Simulation summary

AgZnAuI4 (space group I-4) by r²SCAN -> mass per unit volume 5.75 g/cm3, crystal binding energy relative to isolated atoms 2.19 eV/atom
GeSeS (space group P21/c) by r²SCAN -> mass per unit volume 3.51 g/cm3, decomposition energy ΔEd (compound minus competing phases) -6 meV/atom [expt.: GeSeS (β): density = 3.6 g/cm³ (phase obtained by shock compression)]
hexagonal BaTa3S7 (space group P-6) by PBEsol -> mass per unit volume 6.36 g/cm3, decomposition energy ΔEd (compound minus competing phases) 108 meV/atom, density of states at the Fermi level 0.53 per eV per atom
orthorhombic RhOBr (space group Pmmn) by optB86b-vdW -> mass per unit volume 6.17 g/cm3, decomposition energy ΔEd (compound minus competing phases) 138 meV/atom, density of states at the Fermi level 0.09 per eV per atom
orthorhombic Mg3WN4 (space group Pmn21) by r²SCAN -> mass per unit volume 5.05 g/cm3, decomposition energy ΔEd (compound minus competing phases) -153 meV/atom, crystal binding energy relative to isolated atoms 5.11 eV/atom
Li3ScAt6 (space group C2/m) by r²SCAN+rVV10 -> mass per unit volume 6.40 g/cm3, decomposition energy ΔEd (compound minus competing phases) 27 meV/atom
tetragonal Li2Cu4GeSi (space group P4/mmm) by r²SCAN -> mass per unit volume 6.38 g/cm3, decomposition energy ΔEd (compound minus competing phases) 23 meV/atom, crystal binding energy relative to isolated atoms 3.60 eV/atom, density of states at the Fermi level 0.22 per eV per atom
Li2MgCdP2 (space group P-4m2) by r²SCAN -> mass per unit volume 3.21 g/cm3, decomposition energy ΔEd (compound minus competing phases) 1 meV/atom, crystal binding energy relative to isolated atoms 2.85 eV/atom
4H-GaP by r²SCAN -> mass per unit volume 4.13 g/cm3, decomposition energy ΔEd (compound minus competing phases) -454 meV/atom, crystal binding energy relative to isolated atoms 3.63 eV/atom [expt.: GaP (F-43m): density = 4.14 g/cm³, cohesive energy = 3.56 eV per atom]
rhombohedral Mg2Mo3O8 (space group R3m) by r²SCAN -> mass per unit volume 5.09 g/cm3, crystal binding energy relative to isolated atoms 5.65 eV/atom
Ca3Pd (space group Pnma) by r²SCAN -> mass per unit volume 2.99 g/cm3, decomposition energy ΔEd (compound minus competing phases) 0 meV/atom, crystal binding energy relative to isolated atoms 3.01 eV/atom, density of states at the Fermi level 0.59 per eV per atom
orthorhombic AgSi2As3 (space group Imm2) by r²SCAN -> mass per unit volume 4.84 g/cm3, decomposition energy ΔEd (compound minus competing phases) 74 meV/atom, crystal binding energy relative to isolated atoms 3.49 eV/atom
monoclinic Sc2W4Si3C3 (space group C2/m) by r²SCAN -> mass per unit volume 9.80 g/cm3, decomposition energy ΔEd (compound minus competing phases) 130 meV/atom, crystal binding energy relative to isolated atoms 6.73 eV/atom, density of states at the Fermi level 0.34 per eV per atom
rock-salt LaO (space group Fm-3m) by r²SCAN -> mass per unit volume 7.50 g/cm3, density of states at the Fermi level 0.518 per eV per atom
hexagonal MoN2 (space group P-6m2) by r²SCAN -> mass per unit volume 7.26 g/cm3, decomposition energy ΔEd (compound minus competing phases) 41 meV/atom, crystal binding energy relative to isolated atoms 5.47 eV/atom
orthorhombic CaC7 (space group Cmmm) by r²SCAN -> mass per unit volume 2.45 g/cm3, decomposition energy ΔEd (compound minus competing phases) 41 meV/atom, crystal binding energy relative to isolated atoms 6.97 eV/atom, density of states at the Fermi level 0.22 per eV per atom
Mg13Se7S6 (space group P63) by r²SCAN -> mass per unit volume 2.76 g/cm3, decomposition energy ΔEd (compound minus competing phases) 15 meV/atom, crystal binding energy relative to isolated atoms 3.77 eV/atom
TiO (space group P-62m) by r²SCAN -> mass per unit volume 5.17 g/cm3, decomposition energy ΔEd (compound minus competing phases) -70 meV/atom, crystal binding energy relative to isolated atoms 6.57 eV/atom, density of states at the Fermi level 0.09 per eV per atom [expt.: TiO (cubic NaCl type, Fm-3m): density = 4.88 g/cm³; TiO (phase not stated): cohesive energy = 6.44 eV per atom]
B2 ScCu (space group Pm-3m) by r²SCAN -> mass per unit volume 5.32 g/cm3, crystal binding energy relative to isolated atoms 4.23 eV/atom, density of states at the Fermi level 0.62 per eV per atom
monoclinic KCaWReO8 (space group P2/c) by r²SCAN -> mass per unit volume 5.48 g/cm3, decomposition energy ΔEd (compound minus competing phases) 20 meV/atom, crystal binding energy relative to isolated atoms 5.88 eV/atom
hexagonal FeZn3 (space group P63/mmc) by r²SCAN -> mass per unit volume 7.93 g/cm3, decomposition energy ΔEd (compound minus competing phases) 53 meV/atom, crystal binding energy relative to isolated atoms 2.24 eV/atom, density of states at the Fermi level 0.34 per eV per atom
cubic YMgCo4 (space group F-43m) by r²SCAN -> mass per unit volume 6.70 g/cm3, decomposition energy ΔEd (compound minus competing phases) 24 meV/atom, crystal binding energy relative to isolated atoms 4.19 eV/atom, density of states at the Fermi level 1.08 per eV per atom
monoclinic Na2PdTeS (space group Cm) by rev-vdW-DF2 -> mass per unit volume 4.26 g/cm3, decomposition energy ΔEd (compound minus competing phases) 85 meV/atom
CuZn2Te2I (space group P3m1) by r²SCAN -> mass per unit volume 5.63 g/cm3, decomposition energy ΔEd (compound minus competing phases) 47 meV/atom, crystal binding energy relative to isolated atoms 2.54 eV/atom